DFT results

Calculations on gaseous BCl2(OtBu) (name: (tert-butoxy)dichloroborane) with r²SCAN-D4//ωB97X-D3(BJ) (remark: not checked against measurements) yield a VIE of 10.07 eV and an adiabatic ionization potential of 9.71 eV. With DFT-r2SCAN, we obtain for the Ag_{Si}–H_{i} pair in diamond cubic Si in Fd-3m (charge -1, Cs symmetry, local vibrational mode: the highest of 2, mainly a stretch of Si-H) a mode kinetic energy fraction on the defect H of 0.97, a kinetic energy distribution (KED) fraction for one silicon atom 1.55 Å from the defect's hydrogen of 0.03 and an angle between ⟨111⟩ and the displacement of the defect H atom of 12 deg. Calculations on the gas-phase reaction Hf(SMe)4 → Hf(SMe)3 + SMe with a collision-limit estimate on CCSD(T)//PBE0-D3(BJ) (remark: not checked against measurements) yield a log₁₀ of the upper-bound high-pressure-limit rate coefficient in s⁻¹ at 200 °C of -23.4, a log₁₀ of the upper-bound high-pressure-limit rate coefficient in s⁻¹ at 300 °C of -15.9 and a log₁₀ of the upper-bound high-pressure-limit rate coefficient in s⁻¹ at 400 °C of -10.7. Calculations on the ligand transfer O* + SF4 → O-SF3* + F*, which hands F to a top Zr atom (originally bonded to 6 O) on bare (-111) surface of monoclinic ZrO2 (1.33 nm² slab cell) with r²SCAN+rVV10 (remark: not checked against measurements) yield an adsorption energy E_ads prior to reaction, with negative values for exothermic adsorption of -0.93 eV, an energy of reaction, separated reactants to product of -1.85 eV and an energy of reaction at the most stable site found, referenced to the separated reactants of -1.93 eV.